crystal	space group	case	theory	result
CdPbSSe	R3m	+3% biaxial strain parallel to (0001), zero out-of-plane strain	rev-vdW-DF2	hole effective mass (harmonic mean over directions) 0.567 m0; total energy per atom referenced to zero strain 14.59 meV per atom; direction-averaged in-plane stress σ<sub>ip</sub> (positive for tension) 3.002 GPa
Ruddlesden-Popper barium orthostannate	-	-1.5% equibiaxial strain in (001)	PET-OMat-S (machine-learned potential)	lowest optical phonon frequency at Γ (imaginary shown as negative) 84.32 cm-1